Simulation summary

| Formula | Space group | System | Method | Remark | Result |
|---|---|---|---|---|---|
| C40 NbSi2 | - | (0001)-oriented surface, 6.6 Å film | PBE | - | D(E) averaged from about 0.2 eV below to about 0.2 eV above EF 0.958 states/eV per atom |
| W2MoSi6 | - | slab model of the (001) surface, about 10 Å thick ({100} on the underlying tetragonal axes), with Nb for the outermost W | PBEsol | - | D(E) averaged from about 0.2 eV below to about 0.2 eV above EF 0.483 states/eV per atom |
| rhombohedral Sb | R-3m, rhombohedral | (0001)-oriented surface, 11.0 Å film | PBEsol | - | D(E) averaged from about 0.2 eV below to about 0.2 eV above EF 0.091 states/eV per atom |
| ZrTiGe2Si2 | C2 | (100) surface, 6.6 Å film | PBE | - | D(E) averaged from about 0.2 eV below to about 0.2 eV above EF 0.565 states/eV per atom |
| FeNiB2 | P21/m, monoclinic | (010)-oriented surface, 6.0 Å film | PBEsol | doubtful | D(E) averaged from about 0.2 eV below to about 0.2 eV above EF 0.493 states/eV per atom |
| RuNiSi4 | P4/mmm | - | PBEsol | - | D(E) averaged from about 0.2 eV below to about 0.2 eV above EF 0.354 states/eV per atom; G_VRH 48.74 GPa; VRH Young's modulus 133.4 GPa; single-crystal elastic constant C11 223.1 GPa; single-crystal elastic constant C12 120.6 GPa; single-crystal elastic constant C13 155.2 GPa |
| FeCoB | Ima2 | (010) surface, 10.0 Å film | PBEsol | - | D(E) averaged from about 0.2 eV below to about 0.2 eV above EF 0.852 states/eV per atom; spin polarisation of the electronic states near the Fermi level -36.37 %; maximum local spin moment 2.569 Bohr magnetons |
| ZrSe3 | P21/m | - | PBE+D3(BJ) | - | D(E) averaged from about 0.2 eV below to about 0.2 eV above EF 0.102 states/eV per atom |
| VWSi4 | Cmmm, orthorhombic | - | PBE | - | D(E) averaged from about 0.2 eV below to about 0.2 eV above EF 0.324 states/eV per atom |
| HfSeTe | P3m1, trigonal | ultrathin sheet, 2 layers | PW91 | - | D(E) averaged from about 0.2 eV below to about 0.2 eV above EF 0.218 states/eV per atom |
| TiCo2Hg | Fm-3m | - | RPBE | doubtful | D(E) averaged from about 0.2 eV below to about 0.2 eV above EF 0.396 states/eV per atom |
| B2 ScRu | Pm-3m, cubic | (110)-oriented surface, 13.6 Å film | PBEsol | - | D(E) averaged from about 0.2 eV below to about 0.2 eV above EF 0.906 states/eV per atom |
| TiAgAl2 | P4/mmm, tetragonal | (110)-oriented surface, 4.1 Å film | r²SCAN+D3(BJ)-ATM | - | D(E) averaged from about 0.2 eV below to about 0.2 eV above EF 0.676 states/eV per atom |
| NbSTe | R3m, rhombohedral | - | PBE | - | D(E) averaged from about 0.2 eV below to about 0.2 eV above EF 1.040 states/eV per atom; mean Fermi velocity ⟨vF⟩ 2.105 10⁵ m/s |
| Si3C | R3m | (11-20) surface, 6.8 Å film | LDA | - | D(E) averaged from about 0.2 eV below to about 0.2 eV above EF 0.284 states/eV per atom |
| Ni2In3 | - | (0001) film, about 11 Å thick, with Ag for the outermost In | rVV10 | - | D(E) averaged from about 0.2 eV below to about 0.2 eV above EF 0.561 states/eV per atom |